Simulation summary

polar orthorhombic (Pca21) ZrO2 with Y on 12.5% of the cation sites, Ti on 6.25% of the cation sites and compensating vacancies on 3.12% of the O sites, stress-free, one quasi-random Zr26Y4Ti2O62 cell, single domain, axis 1 the long one and 3 along the polarization as counted from fluorite / HSE06 hybrid DFT (remark: not checked against measurements; the polar phase is strongly distorted) / piezoelectric strain constant d33: -0.5 pm/V / piezoelectric strain constant d31: -1.5 pm/V / piezoelectric strain constant d32: -0.8 pm/V / piezoelectric strain constant d15: 0.1 pm/V / piezoelectric strain constant d24: 10.8 pm/V / effective d33,f of a film clamped by its substrate, along c: -1.18 pm/V
GaN in the NaCl (B1) structure containing 8.33% zinc and 4.17% niobium on the metal sites, stress-free, Ga₄₂Zn₄Nb₂N₄₈ SQS supercell, one configuration / r2SCAN meta-GGA (remark: the same calculation in r2SCAN+rVV10 missed its lab check) / ΔE vs. wurtzite (B4): 847.6 meV per formula unit
gas-phase reaction SiH3(NHEt) → SiH2 + EtNH2 / r2SCAN-D4//PBE0-D3(BJ) (remark: not checked against measurements) / reaction enthalpy change, ΔH_rxn (298 K): 291.4 kJ mol⁻¹
reaction RuCp2* → Ru(Cp)* + (Cp)* on Ru(0001) precovered with 7.5 H per nm², in-plane cell area 1.59 nm² / harmonic transition-state theory on rev-vdW-DF2 (remark: this method missed its lab check on clean surfaces' barriers; DFT didn't follow the whole path; may be too fast, as any rise to the separated fragments isn't counted) / log10 k_fwd (s⁻¹) at 200 °C: -1.5 / log10 k_fwd (s⁻¹) at 300 °C: 1.0 / log10 k_fwd (s⁻¹) at 400 °C: 2.7 / log10 of the reactive sticking probability at 300 °C, assuming no blocking by the layer: -6.1
amorphous indium gallium oxide with an atomic In:Ga ratio of 3:1, O atom (bonded to 2 In and 1 Ga; 1.65 Å from the defect) at interstitial H (charge -1; as a hydroxyl; nearest metals In at 2.6 Å, In at 2.6 Å, In at 2.7 Å, Ga at 2.8 Å and Ga at 2.9 Å) / HSE06 on r2SCAN geometries (remark: such values missed their lab check; a learned potential made the glass; it may ionize in a larger cell; metals trap two of the electrons, and in HSE06 such forms are almost never as stable as charge +1) / ¹⁷O quadrupolar coupling constant C_Q: 3.45 MHz
initially bare C-type (bixbyite) Y₂O₃(111) after 2-for-1 substitution of Cl for O at 6.2 O sites per square nanometer, surface area of 1.94 nm² per cell / r2SCAN+rVV10 (remark: a rebuilt layer, which a real surface needn't reach) / Bader charge before modification (mean), lifted surface Y bonded to 6 added Cl: 2.19 e / mean net Bader charge after modification, lifted surface Y atoms bonded to 6 added Cl atoms: 2.17 e
O/h-BN (one atom on a free-standing monolayer with a single B vacancy), at the point of landing / rev-vdW-DF2 on r2SCAN+rVV10 geometries / net spin magnetisation: 1 μ_B
melt-quenched amorphous InGaZnO₄ (quench rate 3 K/ps), Ga atom (neighbours O at 1.80, 1.81 and 1.88 Å; H at 1.61 Å; nearest metal Ga at 3.01 Å; 1.61 Å from the defect) at an O vacancy holding one H (charge +1; as H on metal; the missing O was bonded to 2 In and 1 Ga; nearest metals Ga at 1.8 Å, In at 2.0 Å, In at 2.4 Å, Zn at 3.2 Å and Zn at 3.3 Å) / HSE06 ΔSCF on r2SCAN geometries (remark: not checked against measurements; a learned potential made the glass; without the cell's charged background, about 0.2 eV higher per unit of positive charge) / ΔBE(Ga 2p) relative to the Ga mean in the defect-free film: 0.46 eV
IrH₂ + H⁺ dissociation channel of isolated IrH₃⁺ / ωB97M-V//ωB97X-D3(BJ) (remark: not checked against measurements) / energy of dissociation at 0 K: 7.72 eV
CH₃* dissociation to CH₂* + H* on the RhAl(110) surface exposing both Al and Rh / rev-vdW-DF2 / C-H separation at the saddle point for the dissociating bond: 1.73 Å / magnitude of the TS imaginary frequency with the slab atoms held fixed: 722 cm-1 / net QTAIM charge on the adsorbate in the transition state: -0.52 e / zero-point energy correction to the forward activation energy: -0.12 eV
TiB2 (space group P6/mmm), Mo migration by the interstitial mechanism / RPBE on r2SCAN geometries (remark: not checked against measurements) / Em in the (001) plane: 0.76 eV / barrier to long-range 3D migration: 1.68 eV / energy of the true interstitial relative to the lowest-energy configuration, in which it occupies a host site: 0.08 eV / migration barrier for purely interstitial diffusion, without occupying a host lattice site: 0.69 eV
polar Pca2₁ phase of Hf₀.₅Zr₀.₅O₂ with 6.25 cat.% Cd and compensating vacancies on 3.12% of O sites, at zero stress, single quasirandom Hf₁₅Zr₁₅Cd₂O₆₂ supercell without domain walls, tensor axes: 1 long axis, 3 along P (P = 0 in fluorite) / DFT (PBEsol) (remark: not checked against measurements) / piezoelectric strain constant d33: -1.6 pm/V / piezoelectric strain constant d31: -1.3 pm/V / piezoelectric strain constant d32: -3.0 pm/V / piezoelectric strain constant d15: -1.4 pm/V / piezoelectric strain constant d24: 8.1 pm/V / effective d33,f of a film clamped by its substrate, along c: -3.07 pm/V
the third intermediate in the aqueous cleavage of the Si-O bond of Si(OH)F2-OSiH3 (a cluster model of SiO2) by water (helped by H3PO4), 3 further explicit waters, etchant at 1 mol/L, associative path; at this point: adduct / B3LYP-D4/C-PCM / interatomic distance r(Si-O) for the bond to the departing group: 1.916 Å
B₂H₆ on clean Rh(111), coverage 1.01 per nm², reacted: split into B2H5 (on Rh) and H (on Rh), 2 B-H bonds opened / r2SCAN+rVV10 / nonlocal dispersion contribution to the adsorption energy: -0.41 eV
loss of one H atom from adsorbed CH₃NH₂ to the surface, forming CH₃NH* and H*, on Al-terminated CuAl₂(001) (θ phase) / harmonic transition-state theory on r2SCAN+rVV10//rev-vdW-DF2 (remark: the same calculation in rev-vdW-DF2 missed its lab check on barriers) / log10 k_fwd (s⁻¹) at 200 °C: 5.2 / log10 k_fwd (s⁻¹) at 300 °C: 6.6 / log10 k_fwd (s⁻¹) at 400 °C: 7.6 / log10 of the reverse reaction rate per site in s⁻¹ at unit coverages and 300 °C: 2.3 / log10 of the probability of reaction per surface impingement from the gas at 300 °C: -0.2
gaseous PtS, name: platinum monosulfide / ωB97M-V//ωB97X-D3(BJ) / contribution of sulfur 3p atomic orbitals to the molecular orbital holding the excess electron in the relaxed anion: 59 % / contribution of platinum 5d atomic orbitals to the molecular orbital holding the excess electron in the relaxed anion: 37 % / added-electron orbital character not attributable to occupied free-atom shells (geometry-optimized anion): 4 % / excess-electron orbital RMS radius (optimised anion): 1.8 Å
the reaction Al(CH3CH(CH2)CH3)2I* → Al(CH3CH(CH2)CH3)I* + CH3CH(CH2)CH3* on Al/Sc-terminated Al3Sc(111) / rev-vdW-DF2 (remark: this method missed its lab check) / saddle-point energy with respect to the gaseous reactant: -1.36 eV
vapor-phase conversion of CuCl and AlI₃ into CuI and AlClI₂ by exchange of ligands / r2SCAN-D4//ωB97X-D3(BJ) (remark: not checked against measurements) / enthalpy change from reactants to products at 298 K: -53.4 kJ mol⁻¹
wurtzite GaN, W in an interstitial position, total magnetization (μB): 1 for q = +3, 2 for q = +2, metastable minimum for q = +3 / HSE06 hybrid DFT (remark: such values missed their lab check) / free-to-bound emission linewidth at 0 K (electron capture in charge state +3): 0.42 eV
gaseous Zn(NH2)2, name: diamidozinc / binary-encounter-Bethe (BEB) theory on Hartree-Fock orbitals with an ωB97M-V threshold (remark: not checked against measurements) / total electron-impact ionization cross section at 10 eV: 0.0906 Å² / total electron-impact ionization cross section at 12 eV: 0.555 Å² / total electron-impact ionization cross section at 15 eV: 1.36 Å² / total electron-impact ionization cross section at 20 eV: 2.89 Å² / total electron-impact ionization cross section at 30 eV: 5.18 Å² / total electron-impact ionization cross section at 50 eV: 7.33 Å²
gaseous Se(OH), name: hydroxoselenium / r2SCAN-D4//ωB97X-D3(BJ) (remark: not checked against measurements) / vertical ionization energy: 9.19 eV / adiabatic ionization energy: 9.08 eV / vertical electron affinity (VEA): 1.47 eV / EA (adiabatic): 1.67 eV / VDE (anion): 1.77 eV
a-HfO₂/a-SiO₂ stack, Si atom (bonded to 4 O at 1.57 to 1.74 Å; 2.2 Å from the defect's centre; 1.6 Å into the amorphous SiO2 from the interface) at an O vacancy (charge +2; 3.1 Å into the amorphous SiO2 from the interface) in a stack / PBEsol ΔSCF on HSE06 geometries (remark: atoms' shifts narrowly missed their lab check; one small model of the interface; includes a wider rearrangement of the stack; the frozen core made Si's shifts 12% too large in test molecules; not converged with the cell's size) / ΔBE (Si 2p, same atom, with defect minus without): 0.26 eV / initial-state contribution to the Si 2p core-level shift relative to the same atom without the defect: 0.28 eV
polar Pca2₁ phase of Hf₀.₅Zr₀.₅O₂ with 6.25 cat.% Sm and compensating vacancies on 1.56% of O sites, stress-free, Hf₁₅Zr₁₅Sm₂O₆₃ SQS supercell, one configuration / HSE06 hybrid DFT (remark: not checked against measurements) / lattice constant a: 5.279 Å / unit-cell dimension along the b axis: 5.068 Å / cell length c: 5.107 Å
CH2OH adsorbed on Si/Ti-terminated Ti5Si3(0001) / optB88-vdW//rev-vdW-DF2 (remark: the same calculation in rev-vdW-DF2 missed its lab check; the program warned about an electronic state) / ΔEf (vs. CH₄(g), H₂O(g), H₂(g)): -0.30 eV
gas-phase EI fragmentation pathway Ga(OH)₂ + e⁻ → [Ga(OH)]⁺ + OH + 2e⁻ / r2SCAN-D4//ωB97X-D3(BJ) (remark: not checked against measurements) / thermochemical reaction threshold ΔE(0 K): 11.77 eV
adsorbate-free Pd(111), reaction MoO2Cl2 → MoO2Cl* + Cl* (dissociative adsorption), A = 1.05 nm² per surface cell / r2SCAN+rVV10 (remark: this method missed its lab check on barriers; a barrierless path may exist; r2SCAN+rVV10's magnetism here may be an artefact) / activation barrier from the adsorbed state: 0.01 eV / apparent barrier referenced to separated reactants: -1.66 eV / reverse activation energy: 0.47 eV / energetic span of the reaction path (largest rise from any state to a later one): 0.01 eV
non-crystalline Ga₂O₃, Ga atom (bonded to 5 O; 2.72 Å from the defect) at interstitial H (charge +1; as a hydroxyl; nearest metals Ga at 2.4 Å, Ga at 2.4 Å, Ga at 2.7 Å, Ga at 2.7 Å and Ga at 2.7 Å) / HSE06 on r2SCAN geometries (remark: such values missed their lab check; a learned potential made the glass) / ⁷¹Ga C_Q: 16.6 MHz
SiH₂OH* dissociation into SiH₂* and OH* on Mo(321) / RPBE//rev-vdW-DF2 / forward barrier Ea,fwd, referenced to the adsorbed reactant: 0.56 eV
ion-pair production in the gas phase (e + Fe(CO)₂ → CO⁺ + Fe(CO)⁻ + e) / B2GP-PLYP-D3(BJ)//ωB97X-D3(BJ) (remark: not checked against measurements; spin-contaminated) / thermochemical reaction threshold ΔE(0 K): 15.21 eV
perovskite SrTiO₃ with 1 Y_Ti and 1 Ta_Ti substitutions in 8 formula units, lowest-energy configuration found, zero stress, space group P1, pseudocubic axes with a ≤ b ≤ c / DFT-LDA (remark: not checked against measurements; the cell is polar, so this may be a frozen ferroelectric's response; omits the quantum motion that keeps real SrTiO3 non-polar; includes local shifts around the defects) / P_ion (formal charges): 20.7 μC/cm²
monoclinic ZrO₂, substitutional Ca on the Zr site, total magnetic moment 1 μB for q = -1 and 0 μB for q = -2 / DD-r2SCAN (remark: one charge is never the lowest (negative U); such values missed their lab check) / ħω_eff, charge state q = -1, along the -1/-2 configuration coordinate: 37 meV / ΔE_rel at q = -2, initial geometry q = -1: 1.40 eV / Huang–Rhys factor in charge state -2, starting from the geometry of charge state -1: 31 / ħω_eff, charge state q = -2, along the -1/-2 configuration coordinate: 41 meV / free-to-bound emission linewidth at 0 K (electron capture in charge state -1): 0.60 eV
AlH₂(acac)/Ir(111), acac: acetylacetonate / optB88-vdW//rev-vdW-DF2 (remark: the same calculation in rev-vdW-DF2 missed its lab check on binding energies; a bond is so stretched that an adsorbate may be little more than its pieces) / harmonic Gibbs free energy of adsorption at 10 Pa and 200 °C: -2.31 eV / harmonic Gibbs free energy of adsorption at 10 Pa and 300 °C: -2.03 eV / harmonic Gibbs free energy of adsorption at 10 Pa and 400 °C: -1.76 eV